First-principles data

Be4TiN4 (P2/c) by HSE => calculated least direct gap 2.79 eV
K2PdSi5S12 (P4/n), P on S's site by the study of a defect (r2SCAN, against HSE06's band edges, with one trapped carrier's self-interaction removed) => defect's formation energy in mid-gap, under the growth that favours it 1.66 eV, peak energy of the acceptor's emission 1.61 eV
ZrIn (P4/mmm, no. 123) by r²SCAN => mean energy of a set of vacancies 1.62 eV
MgCN2 (R-3m) by r2SCAN0 => calculated band gap 6.25 eV
Be$_{3}$Hf$_{2}$O$_{7}$ (P$\bar{4}$2$_{1}$m, no. 113) by DD-r2SCANH with spin-orbit coupling => excess of the least direct gap over the band gap by DD-r2SCANH 0.00 eV
Na$_{2}$Be$_{5}$O$_{6}$ (P$\bar{4}$m2, no. 115) by HSE => calculated band gap 5.51 eV
Sr$_{7}$Ge$_{2}$S$_{6}$ (Fmm2, no. 42) by HSE => calculated band gap 2.30 eV
ordered MgSe$_{0.5}$S$_{0.5}$ (P$\bar{4}$m2, no. 115), (113) face by r²SCAN => surface energy 0.76 J/m2
TaNi$_{2}$Be (P6$_{3}$/mmc, no. 194), (11$\bar{2}$3) face, non-spin-polarized by GGA-PBEsol => work function 4.41 eV
NaPtAsS2 (Pca21) by r2SCAN, over all directions => electron effective mass 0.46 m_e
NaHoGe$_{2}$Te$_{4}$ (Pbam, no. 55) by r2SCAN+rVV10 => bulk modulus 29 GPa
Cs$_{3}$HI$_{2}$ (Amm2, no. 38) by HSE => calculated band gap 3.68 eV
KMg$_{3}$ScSb$_{4}$O$_{15}$ (P$\bar{3}$, no. 147) by r²SCAN => density 5.02 g/cm³, energy above competing phases 46 meV/atom, cohesive energy 4.80 eV/atom
BeGaAlO4 (Pnma) by r²SCAN => bulk modulus 228 GPa
TaVO$_{4}$ (I$\bar{4}$m2, no. 119), (101) face by r²SCAN => surface energy 1.00 J/m2
LaAgTe$_{2}$ (P2$_{1}$/c, no. 14) by r2SCAN+rVV10 => magnetic moment 0.00 μB/atom